Simulation summary

compound  system  theory  remark  ⁶⁷Zn NMR quadrupolar coupling parameter C_Q [MHz]
InGaZnO<sub>4</sub> (amorphous, low density, 5.53 g/cm³)  Zn atom (bonded to 5 O; 3.94 Å from the defect) at an O vacancy holding one H (charge -1; as H on metal; the missing O was bonded to 2 In and 1 Ga; nearest metals In at 1.4 Å, In at 2.1 Å, Ga at 2.7 Å, Ga at 3.2 Å and Zn at 3.2 Å)  HSE06 on r2SCAN geometries  such values missed their lab check; a learned potential made the glass; it may ionize in a larger cell; metals trap two of the electrons, and in HSE06 such forms are almost never as stable as charge +1  13.8